Simulation summary

Task: estimate the optB88-vdW//rev-vdW-DF2 result for MoI4* + Si* → MoI3* + SiI* at the Si-terminated (110) facet of Mo3Si with 8.9 Si per nm² already preadsorbed (cell cross-section 1.35 nm^2) (remark: the same calculation in rev-vdW-DF2 missed its lab check on clean surfaces' barriers).
Answer: activation energy relative to the separately adsorbed reactants 0.50 eV

Task: estimate the optB88-vdW//rev-vdW-DF2 result for Al(CH3)3* + WBr5* → Al(CH3)3Br* + WBr4* on W(110) (remark: the same calculation in rev-vdW-DF2 missed its lab check; only an estimate, as no saddle converged; the top lies below the separated reactants or products).
Answer: activation energy relative to the separately adsorbed reactants -0.38 eV

Task: estimate the optB88-vdW//rev-vdW-DF2 result for the reaction RhCp(CO)2* + O* → Rh(CO)2* + cyclo[CH(O)CHCHCHCH]* on Rh(211) (remark: the same calculation in rev-vdW-DF2 missed its lab check; a bond is so stretched that an adsorbate may be little more than its pieces; the barrier may be far too high, as the path may not begin at the reactant's lowest pose).
Answer: activation energy relative to the separately adsorbed reactants 1.78 eV

Q: What does optB88-vdW//rev-vdW-DF2 give for the elementary step NH3* + I* → NH2* + HI* on Co/Si-terminated CoSi2(110) (remark: the same calculation in rev-vdW-DF2 missed its lab check)?
A: The activation energy relative to the separately adsorbed reactants is 1.38 eV.

Task: estimate the rev-vdW-DF2 result for Co(acac)2* + O* → Co(acac)* + CH3C(O)2CHC(CH3)O* on Co(0001) (acac: acetylacetonate) (remark: this method missed its lab check; only an estimate, as no saddle converged).
Answer: activation energy relative to the separately adsorbed reactants 2.49 eV

Q: What does rev-vdW-DF2 give for the reaction NiH(tmeda)Cl* + H* → Ni(tmeda)Cl* + H2* on Al-terminated Ni2Al3(10-11) (tmeda: tetramethylethylenediamine) (remark: this method missed its lab check)?
A: The activation energy relative to the separately adsorbed reactants is 1.42 eV.

Task: estimate the r2SCAN+rVV10//rev-vdW-DF2 result for the reaction Ru(EtCp)2* + H* → Ru(EtCp)* + EtCpH* on Al-terminated RuAl(100) precovered with 13.6 H per nm² (1.61 nm² cell, EtCpH: 1-ethylcyclopentadiene) (remark: the same calculation in rev-vdW-DF2 missed its lab check on clean surfaces' barriers; only an estimate, as no saddle converged).
Answer: activation energy relative to the separately adsorbed reactants 1.65 eV

Task: estimate the RPBE//rev-vdW-DF2 result for the reaction Ti(N(CH3)2)2Cl2* + H* → Ti(N(CH3)2)2Cl* + HCl* on Si/Ti-terminated Ti5Si3(0001) (remark: the program warned about an electronic state; the path's real top is probably higher; probably too high; only an estimate, as no saddle converged).
Answer: activation energy relative to the separately adsorbed reactants 2.62 eV